r2SCAN run on tetragonal Fe4Rh3Pd (P4/mmm) finished: DOS at EF = 0.73 per eV per atom
r2SCAN run on FePdAu (I4mm) finished: DOS at EF = 0.73 per eV per atom
r2SCAN run on tetragonal MnFe8 (I4/mmm) finished: DOS at EF = 0.70 per eV per atom
r2SCAN run on monoclinic AuZn2Ga8 (C2/m) finished: DOS at EF = 0.28 per eV per atom
r2SCAN run on tetragonal Y2NbPt4Ge3 (P-4m2) finished: DOS at EF = 0.57 per eV per atom
r2SCAN run on monoclinic Sr2Ir2Ga (C2/c) finished: DOS at EF = 0.47 per eV per atom
r2SCAN run on cubic ZrTiMnIr (F-43m) finished: DOS at EF = 0.22 per eV per atom
r2SCAN run on Zr2RhCu (Amm2) finished: DOS at EF = 0.84 per eV per atom
r2SCAN run on TiNi4Pt7 (P-1) finished: DOS at EF = 0.88 per eV per atom
r2SCAN run on monoclinic SrPd3Sb2 (C2/m) finished: DOS at EF = 0.45 per eV per atom
r2SCAN run on ZrAl3-type Pd3In (I4/mmm) finished: DOS at EF = 0.19 per eV per atom
r2SCAN run on SrPd2In3 (Cmcm) finished: DOS at EF = 0.43 per eV per atom
r2SCAN run on TiTaFe2Ir2Al2 (P-4m2) finished: DOS at EF = 0.25 per eV per atom
r2SCAN run on orthorhombic ZrCuGe (Pnma) finished: DOS at EF = 0.40 per eV per atom
r2SCAN run on monoclinic Sr2CuGe (P2_1/m) finished: DOS at EF = 0.42 per eV per atom
r2SCAN run on rhombohedral La4Cd3In (R-3m) finished: DOS at EF = 0.94 per eV per atom
r2SCAN run on tetragonal La4Mg (I4/mmm) finished: DOS at EF = 0.90 per eV per atom
r2SCAN run on tetragonal La2Co4Ge3P (P4mm) finished: DOS at EF = 0.59 per eV per atom
r2SCAN run on Li2CdSb (Fm-3m) finished: DOS at EF = 0.24 per eV per atom
r2SCAN run on monoclinic Li3MnCr2Se6 (C2/m) finished: DOS at EF = 0.34 per eV per atom
r2SCAN run on monoclinic V4Cr2Ga3N3 (C2/c) finished: DOS at EF = 0.59 per eV per atom
r2SCAN run on tetragonal Mg3Ni2Pd (P4/mmm) finished: DOS at EF = 0.31 per eV per atom
r2SCAN run on Ta6NbW5 (Immm) finished: DOS at EF = 0.85 per eV per atom
r2SCAN run on tetragonal ScNi4P2 (P4_2/mnm) finished: DOS at EF = 0.68 per eV per atom